Calculated properties

## initially pristine MgO (100), with 2.8 O per nm² replaced by S, simulation cell with a 1.41 nm² cross-section parallel to the surface
r²SCAN+rVV10 results
remark: from a provisional projection
mean S-Mg ICOHP (added S bonded to 4 Mg): -1.62 eV
mean S-Mg bond order ICOBI (added S bonded to 4 Mg): 0.23